DFT results

| Compound | Space group | System | Theory | Remark | Result |
|---|---|---|---|---|---|
| FeCo₂PtNi₄ | #99 | neutral Pt on the Ni site (next to 4 Co, 4 Ni and 4 Pt), 32-atom cell | DFT (PBEsol) | - | mean radial shift ⟨Δr⟩ of the defect's first neighbours (negative if inward) 0.042 angstrom; greatest distance moved by any host atom 0.068 angstrom |
| cobalt phosphoselenide(001) slab | #198 | 11.0 Å film | DFT (PBEsol) | - | surface energy γ 1.30 J/m2 |
| Ba₄Sr₄CuAg₃Sb₄ | #215 | - | revPBE0 | - | 50th-percentile optical transition energy 1.881 eV |
| NiB4 | R-3m | P substituting for B (7-fold site), 1 in 52 | DFT (PBEsol) | - | density of electronic states g(E) within roughly 0.4 eV on either side of the Fermi level 0.181 states/eV per atom |
| SrPdSb(100) slab | #109 | 11.2 Å film | r2SCAN+SOC | - | electron work function 3.45 eV |
| PrCd₂ | - | thin (101̄0)-oriented layer, about 9 Å thick, with Li for the outermost Cd | MGGAC | - | density of electronic states g(E) within roughly 0.2 eV on either side of the Fermi level 0.775 states/eV per atom; spin polarisation in the vicinity of the Fermi level 41.85 %; largest atomic spin magnetic moment 2.481 μ_B |
| LaYAl2 | P4/mmm | Pb substituting for Al, 1 in 16 | DFT (PBEsol) | - | density of electronic states g(E) within roughly 0.4 eV on either side of the Fermi level 0.521 states/eV per atom |
| Ti₆Ga₂As | #189 | - | DFT (PBEsol) | - | E_f -0.60 eV per atom |
| ordered AlP₀.₂₅As₀.₂₅Sb₀.₅ | #160 | neutral Sb on the Al site (next to 1 As and 3 P), 32-atom cell | DFT (LDA) | - | net spin magnetisation per cell 0.000 μ_B; largest atomic spin magnetic moment 0.000 μ_B |
| SrSi2-type barium disilicide | - | Sr dopant on a Ba site, 1 in 8 | DFT (r2SCAN) | - | calculated energy separation between the highest filled and lowest empty states 0.140 eV |
| ScHf2NiCu2Al3 | Amm2 | (010) surface, 5.6 Å film | r2SCAN+rVV10 | doubtful: it includes the strain energy of another functional's geometry | surface energy γ 2.50 J/m2 |
| Pb₃Cd₂S₅ | #12 | - | PET-MAD-S 1.6+D3(BJ) (machine-learned potential) | - | E_f -0.75 eV per atom |
| tetradymite-type Sb₂SeTe₂ | #166 | Fe dopant on a Sb site, 1 in 14 | DFT (LDA) | - | net spin magnetisation per cell 4.967 μ_B; largest atomic spin magnetic moment 3.389 μ_B |
| layered antiperovskite Li₇O₂Br₃ | #139 | neutral vacant O site, 24-atom cell, from the pure elements | hybrid DFT (HSE06) | - | formation energy 6.56 eV |
| ordered Sc₀.₂In₀.₄Al₀.₄N | #44 | B dopant on an Al site, 1 in 10 | DFT (PBEsol) | doubtful: the cell isn't fully relaxed | substitution energy E_sub 2.38 eV |
| Fe₂CrCSn | #123 | - | AM05 | doubtful: it includes the strain energy of another functional's geometry | E_f -0.04 eV per atom |
| ordered GeS₀.₃₇₅Se₀.₅Te₀.₁₂₅ | #8 | Sb dopant on a Se site (site 2 of 4), 1 in 12 | PET-OMAD-S (machine-learned potential) | - | substitution energy E_sub 1.03 eV |
| Hf₂Ru₆C | #225 | neutral Ru on the Hf site, 36-atom cell, from the pure elements | DFT (LDA) | doubtful: it includes the strain energy of another functional's geometry | formation energy 2.28 eV |
| Ba2CaTaO6 | C2/m | - | r2SCAN+SOC | - | density of electronic states g(E) within roughly 0.4 eV on either side of the Fermi level 0.862 states/eV per atom |
| Sn₂HgBi₂(001) slab | #2 | 5.7 Å film | DFT (LDA) | doubtful | density of electronic states g(E) within roughly 0.2 eV on either side of the Fermi level 0.633 states/eV per atom |
| PdCuAl₂(110) slab | #225 | 6.4 Å film | hybrid DFT (HSE06) | - | calculated VBM–CBM gap 0.00 eV |
| Mo₂PtPd₆(001) slab | #12 | 11.6 Å film | DFT (PBEsol) | - | electron work function 4.97 eV |
| β-nickel pyrophosphate(110) slab | - | 9.9 Å film | DFT (PBEsol) | not the ground state | calculated VBM–CBM gap 0.45 eV |
| ZrNbCu₂Si₄ | #99 | Sc dopant on a Zr site, 1 in 4 | r2SCAN+SOC | - | density of electronic states g(E) within roughly 0.4 eV on either side of the Fermi level 0.241 states/eV per atom |
| Hf₅NbRh₄(110) slab | #123 | 9.3 Å film | r2SCAN+SOC | - | density of electronic states g(E) within roughly 0.2 eV on either side of the Fermi level 0.729 states/eV per atom |
| MnCoGe(010) slab | #62 | 7.4 Å film | hybrid DFT (HSE06) | - | calculated VBM–CBM gap 0.00 eV |
| TaMo₂(110) slab | #123 | 6.7 Å film | r2SCAN+SOC | - | electron work function 4.68 eV |
| Mg₂ScCu | #139 | - | hybrid DFT (HSE06) | - | calculated VBM–CBM gap 0.00 eV |
| In₂Ga₂BAs₅ | #160 | Si dopant on an As site (next to 1 Ga and 3 In), 20% Si | DFT (PBEsol) | - | density of electronic states g(E) within roughly 0.4 eV on either side of the Fermi level 0.159 states/eV per atom |
| Nb₄Mo | - | thin (110)-oriented layer, about 10 Å thick ({310} on the underlying cubic axes), with Ni for the outermost Nb | HSEsol | - | electron work function 4.15 eV |
| Al₂In₃NAs₃Sb | #8 | - | DFT (PBEsol) | - | mixing energy relative to Al₅NAs₃Sb and In₅NAs₃Sb in the Cm structure -48.19 meV per atom |
| Ta₄B₇P | #191 | far pair | DFT (PBEsol) | - | density of electronic states g(E) within roughly 0.4 eV on either side of the Fermi level 0.346 states/eV per atom |